Computed values

When GaSiAsS [P3m1] (at 300 K) is calculated with r2SCAN+rVV10, the a-axis phonon thermal conductivity κph is 46 W/m·K, the lattice thermal conductivity κl in the b direction is 46 W/m·K and the κL,c is 2.6 W/m·K.

We ran HSE06 + spin-orbit coupling on ThGeS [I4/mmm, No. 139] and found that its undoped thermopower S at room temperature with relaxation time inversely proportional to the DOS is 32 μV K⁻¹, its undoped thermopower S at 600 K with relaxation time inversely proportional to the DOS is 48 μV K⁻¹ and its undoped thermopower S at 900 K with relaxation time inversely proportional to the DOS is 51 μV K⁻¹.

When Ca3Fe2Se6O18 [R-3c, No. 167] is calculated with r2SCAN+U and HSE06, the total (electronic + ionic) dielectric constant is 9.1.

We ran r2SCAN and r2SCAN+rVV10 on ZnSr2AsP [Cmc21, No. 36] (remark: signs depend on the cell's orientation) and found that its electro-optical coefficient r42 is -0.83 pm/V, its electro-optical coefficient r13 is 0.60 pm/V, its electro-optical coefficient r23 is 0.36 pm/V, its electro-optical coefficient r51 is 0.21 pm/V and its electro-optical coefficient r33 is -0.20 pm/V.

When Ag(AsF6)F [Pnma] is calculated with r2SCAN (remark: has imaginary modes), the phonon cut-off frequency ν_max is 753 cm⁻¹ and the highest zone-center longitudinal optical phonon frequency is 753 cm⁻¹.

We ran r2SCAN+rVV10 and r2SCAN on Ga2MgTeSe3 [P1, No. 1] and found that its effective e33 along the optimum direction is 0.20 C/m2, its largest longitudinal piezoelectric charge coefficient is 3.5 pC/N, its maximum shear piezoelectric coefficient d is 6.9 pC/N, its absolute value of the hydrostatic piezoelectric charge coefficient is 0.6 pC/N, its highest longitudinal piezoelectric coefficient g is 41.3 mV m/N and its (k_t²)_max is 0.6 %.

We ran r2SCAN on GaSc3O6 [Cmc21, No. 36] (at a temperature of 300 K) and found that its a-axis phonon thermal conductivity κph is 4.6 W/m·K, its lattice thermal conductivity κl in the b direction is 3.3 W/m·K and its κL,c is 5.6 W/m·K.

When CoSbS (cobalt sulfoantimonide) [Pbca, No. 61] is calculated with r2SCAN + spin-orbit coupling (remark: The undoped crystal's own electrons and holes change the coefficient by 10 μV/K or more up to 10¹⁹ per cm³ at 600 K and up to 10²⁰ at 900 K, and the second set's often at heavier doping and lower temperature too. Those values, of which some even have their sign reversed, hang on the gap, and on giving electrons and holes the same relaxation time. r2SCAN usually makes a gap too narrow. HSE06 gives these bands a gap of 1.32 eV), the undoped electrical conductivity over relaxation time along the c axis at room temperature is 2.3e-05 ×10¹⁸ per Ω m s, the undoped electrical conductivity over relaxation time along the c axis at 600 K is 0.026 ×10¹⁸ per Ω m s and the undoped electrical conductivity over relaxation time along the c axis at 900 K is 0.33 ×10¹⁸ per Ω m s.

When Ni2Ag2TeO6 [C2/m, No. 12] is calculated with r2SCAN+U (remark: has imaginary modes), the most imaginary phonon frequency is -27 cm⁻¹, the phonon cut-off frequency ν_max is 644 cm⁻¹ and the highest zone-center longitudinal optical phonon frequency is 639 cm⁻¹.

When LaYGa2O6 [Pmc21] is calculated with r2SCAN, the total (electronic + ionic) dielectric constant is 22.3.

When InP3O9 [Cc] is calculated with r2SCAN, the percent change in lattice parameter a per 1% change in volume is 0.30, the percent change in lattice parameter b per 1% change in volume is 0.20 and the percent change in lattice parameter c per 1% change in volume is 0.31.

We ran r2SCAN on MnNa6S4 [P63mc, No. 186] and found that its average vibrational frequency of the sodium atoms is 157 cm⁻¹, its average vibrational frequency of the manganese atoms is 176 cm⁻¹ and its average vibrational frequency of the sulfur atoms is 194 cm⁻¹.